DFT results

platinum sulfide PtS2, neutral S on the Pt site (S_Pt) in a sheet, periodic cell with 36 atoms
functional: HSE06 hybrid DFT
electron affinity: 4.51 eV

aluminum nitride AlN [Fm-3m], (1 1 0) face, 8.6 Å slab
functional: GGA-PBE
electron affinity: 3.49 eV
measured: AlN (phase not stated): electron affinity = 1.9 eV (clean surface, approximate)

rutile O2Ti [P4_2/mnm], (1 1 0) face, 13.0 Å slab
functional: PBEsol+U
electron affinity: 4.96 eV
measured: O2Ti (rutile, P42/mnm): electron affinity = 4 eV

indium gallium selenide InGaSe2 [R3m], freestanding sheet, 4-layer slab
functional: PBEsol+D3
remark: doubtful
electron affinity: 4.18 eV

In3Al2As2Sb3 [Imm2], (100) surface, 8.9 Å film
functional: PBE+D3(BJ)
electron affinity: 3.99 eV

Al2AsSb [R3m], (11-20) face, 4.2 Å slab
functional: HSE06 hybrid DFT
electron affinity: 3.49 eV

Si3As2P, sheet
functional: DFT-LDA
electron affinity: 4.20 eV

Al3AsN2 [P3m1], (11-20) face, 8.2 Å slab
functional: GGA-PBE
electron affinity: 3.93 eV

cubic AlSb, (1 1 0) face, 6.6 Å slab
functional: r2SCAN meta-GGA
electron affinity: 4.87 eV
measured: electron affinity = 3.6 eV (single crystal, (110) face, 300 K)

Ge3S7Se3Sn2, freestanding sheet
functional: GGA-PBEsol
remark: doubtful
electron affinity: 5.59 eV

tetragonal rutile O2Sn, (0 0 1) face, 6.4 Å slab
functional: WC
electron affinity: 6.30 eV
measured: O2Sn (P42/mnm): electron affinity = 4.8 eV

Cd4As2S [P3m1], (11-20) surface, 6.7 Å film
functional: r2SCAN meta-GGA
electron affinity: 3.99 eV